DFT results

1. clean Mo(110) surface, full inhibitor layer of pivalic acid (bound by tBuCOOH → C5H9O* + O* + ½ H2), 1.54 nm² slab cell, inhibitor loading 2.6 molecules/nm²: r2SCAN+rVV10 (remark: this method missed its lab check on layers' densities and losses; the first product reacted further) total reaction energy of the layer divided by its number of molecules -4.09 eV, reaction energy for refilling the vacancy left by the most weakly bound molecule -3.77 eV
2. tetragonal P42/nmc ZrO$_2$ with Ba substituting 6.25% of the cation sites and charge-compensating vacancies on 3.12% of the O sites, ε$_{xx}$ = ε$_{yy}$ = -2% referred to the polar phase's (001) plane, this phase's own lowest-energy orientation, one SQS realization, Zr$_{30}$Ba$_2$O$_{62}$: r2SCAN+rVV10 (remark: the tetragonal cell is distorted, and is tetragonal only on average) average Born effective charge of Ba 2.79 e, average Born effective charge of Zr 5.40 e, average Born effective charge of O -2.70 e
3. hydroxylated β-Ga$_2$O$_3$(010) surface (5.8 terminal OH nm⁻², 5.8 bridging OH nm⁻²), reaction O-H* + MgCp2 → O-Mg(C5H5)* + CpH (first ligand exchange), periodic surface cell, 1.37 nm²: RPBE//r2SCAN+rVV10 (remark: not checked against measurements) E$_{ads}$ of the unreacted molecule (negative = bound) 0.35 eV, reaction energy from separated reactants to separated products -0.57 eV, energy of the separated products relative to the separated reactants, at the best site found -1.26 eV, reaction energy from separated reactants to adsorbed products, before desorption -0.19 eV, desorption energy of the gaseous product -0.38 eV
4. porous methylated silica glass (SiCOH) containing two CH3 groups per three Si (modeled by Si$_{27}$C$_{18}$O$_{45}$H$_{54}$), reaction Si-O + HF → Si-F + H-O of one molecule with one Si-O bond, at one 1.63 Å bond in a bridge with Si–O–Si angle 138°, chosen for an energetically low product, nearest neighbours 3 O and 1 C for the attacked Si and 2 Si for the leaving O: r2SCAN on r2SCAN+rVV10 geometries (remark: barely checked against measurements; the glass is a bond-switching model; probably about 0.2 eV too low, to judge by coupled cluster on molecules; the highest of 2 saddles) ΔE‡ (relative to the separated gas molecule and glass) 0.92 eV, activation barrier ΔE‡ referenced to the molecule's most stable precursor state at the bond 1.21 eV
5. La,Sc-codoped m-HfO$_2$ (P21/c), 6.25% La and 6.25% Sc per cation site, compensating V_O on 3.12% of O sites, fully relaxed, single Hf$_{28}$La$_2$Sc$_2$O$_{62}$ SQS: r2SCAN+rVV10 average Born effective charge of La 4.23 e, average Born effective charge of Hf 5.09 e, average Born effective charge of Sc 3.89 e, average Born effective charge of O -2.56 e
6. amorphous In-Ga oxide (In:Ga = 3:1), O atom (bonded to 4 In; 3.49 Å from the defect) at interstitial H (charge +1; as a hydroxyl; nearest metals In at 2.7 Å, In at 2.8 Å, In at 2.8 Å, Ga at 3.0 Å and In at 3.2 Å): LAK on r2SCAN geometries (remark: such values missed their lab check; a learned potential made the glass; includes a lasting rearrangement of the glass) nuclear quadrupole coupling constant C_Q of ¹⁷O -2.38 MHz
7. Bi-substituted SiGe (F-43m, 3.12% Bi occupancy on the Si site, 7.3×10²⁰ cm⁻³), ordered alloy, periodic dopants in charge state q = 0, undoped lattice parameters from r2SCAN, w/o SOC: HSE06 on r2SCAN geometries (remark: this method missed its lab check; the Fermi level is uncertain) E$_F$ − E$_V$ 1.236 eV
8. adsorbed Al(CH$_3$CH(CH$_2$)CH$_3$)3Cl on the Al-terminated (110) surface of γ-TiAl: rev-vdW-DF2 q$_{ads}$ (Bader) -0.99 e, ΔΦ upon adsorption (1 adsorbate per 1.83 nm²) 0.24 eV, wavenumber of the stiffest harmonic adsorbate mode 3007 cm^-1
9. gaseous TaHF4, name: tetrafluorohydridotantalum: ωB97X-D3(BJ) zero-point energy correction 0.448 eV, lowest harmonic vibrational frequency 126 cm^-1, highest harmonic frequency 2011 cm^-1
10. N(CH$_3$)$_2$ on Si-terminated t-WSi$_2$(112), cell cross-section 1.24 nm^2: r2SCAN+rVV10//rev-vdW-DF2 (remark: not checked against measurements; the surface itself rearranges) coverage-dependent average formation energy per adsorbate, θ = 5.6 nm⁻², relative to CH$_4$, NH$_3$ and H$_2$ in the gas phase 1.20 eV, coverage-dependent average formation energy per adsorbate, θ = 6.4 nm⁻², relative to CH$_4$, NH$_3$ and H$_2$ in the gas phase 1.50 eV
11. otherwise clean Si$_{0.5}$Ge$_{0.5}$(001)-(2×1) strained to the Si lattice constant (−2.0%), reaction H* + H* → H2(g) (recombinative desorption) at the two atoms of one dimer (Si-H and Ge-H), periodic surface cell, 2.36 nm²: r2SCAN+rVV10 (remark: one random arrangement of the alloy; other bonds change too; the reference surface relaxed to a lower form; the surface rearranged as it relaxed) ΔZPE‡ -0.09 eV, ΔE$_{ZPE}$ of the reaction, with the products at infinite separation -0.15 eV
12. pair of neutral As and Rb atoms in vacuum, lowest state found, E(AB) − E(A) − E(B): scalar-relativistic PBE0 (remark: not checked against measurements) potential energy of interaction with the atoms 0.7 Å apart 612.1 eV, potential energy of interaction with the atoms 0.8 Å apart 367.3 eV, potential energy of interaction with the atoms 0.9 Å apart 234.0 eV, potential energy of interaction with the atoms 1 Å apart 154.6 eV, potential energy of interaction with the atoms 1.1 Å apart 103.9 eV, potential energy of interaction with the atoms 1.2 Å apart 70.01 eV
13. wurtzite AlN co-doped with Ca (16.7% of cation sites) and Zr (16.7% of cation sites), (0001) epitaxial film, +2% biaxial strain, alloy modeled by one Al$_{32}$Ca$_8$Zr$_8$N$_{48}$ SQS: r2SCAN+rVV10 (remark: this method missed its lab check) electronic dielectric constant in the basal plane 5.14, ε$_∞$,∥ 5.31
14. corundum (Al$_2$O$_3$), Be–vacancy pair moving on the Al sublattice, path: the lowest for long-range travel within one plane, charge -4: DFT-r2SCAN (remark: the pair may not be bound; a rival form or path lies close; not checked against measurements) volume of migration, defined as +∂E$_m$/∂p 5.5 Å^3, slope of migration energy vs. tensile biaxial strain in the (001) plane -66 meV/%, min. dE_m/dε over orientations (uniaxial stress ∥ [100], tensile ε > 0) -57 meV/%, (∂E$_m$/∂ε)_max over orientations, uniaxial stress along [100], tension positive 35 meV/%
15. InGaZnO$_4$ in the amorphous phase, O atom (bonded to 1 In, 1 Ga and 2 Zn; 1.84 Å from the defect) at interstitial H (charge +1; as a hydroxyl; nearest metals Zn at 2.2 Å, Ga at 2.3 Å, In at 2.4 Å, In at 2.6 Å and Zn at 2.7 Å): HSE06 on r2SCAN geometries (remark: such values missed their lab check; a learned potential made the glass) nuclear quadrupole coupling constant C_Q of ¹⁷O -2.42 MHz
16. amorphous Ga-Zn-O with Ga:Zn = 1:5, Zn atom (neighbours O at 1.89, 1.95 and 2.01 Å; H at 1.64 Å; nearest metal Zn at 3.06 Å; 1.64 Å from the defect) at interstitial H (charge -1; as H on metal; nearest metals Zn at 1.6 Å, Zn at 1.8 Å, Zn at 1.9 Å, Zn at 3.3 Å and Zn at 3.4 Å): HSE06 ΔSCF on r2SCAN geometries (remark: not checked against measurements; a learned potential made the glass; usually not the lowest form at this charge; without the cell's charged background, about 0.2 eV higher per unit of positive charge) Zn 2p XPS binding energy shift vs. the mean over Zn atoms in the defect-free film -0.15 eV